Crystal & Space group & System & Theory & Electron affinity [eV] \\
\hline
Ba2MoO5 & P1, no. 1 & (001) facet, O termination above Ba, O and Ba, from the bulk band edges & HSE & 2.12 \\
CsNbO8P2 & C2/m, no. 12 & (001) facet, half a plane of Cs termination above O, from the bulk band edges & r²SCAN & 2.63 \\
Zn2Si2AsP3 & C2 & (001) surface, ending in half a plane of As over Zn, from the bulk band edges & HSE & 3.33 \\
InK2NaSb2 & Cmce, no. 64 & (110) facet, K termination above Sb and In, from the bulk band edges & r²SCAN+rVV10 & 2.73 \\